First-principles data

Calculations on Mn4Hg3Pd [Im-3m] with DFT (LDA) (remark: doubtful: the average over energy may be far from the value at the Fermi level itself, and can even change the other way) yield a density of states within about 0.4 eV of the Fermi level of 0.700 states/eV per atom.